DFT results

In5AlAs4Sb2 (Pmm2), +1.8% shear strain between [010] and [100] / M11 / calculated smallest direct gap: 4.346 eV
trigonal RbKPb₂Sb₂ (#156) / HSE06 / calculated smallest direct gap: 0.803 eV / hole mass (harmonic mean over directions): 0.310 m_e
NaNbS2 (P-6m2) / HSE06 / calculated smallest direct gap: 1.841 eV / hole mass (harmonic mean over directions): 0.595 m_e
GaIn3N4 (Imm2) / HSE06 / calculated smallest direct gap: 1.248 eV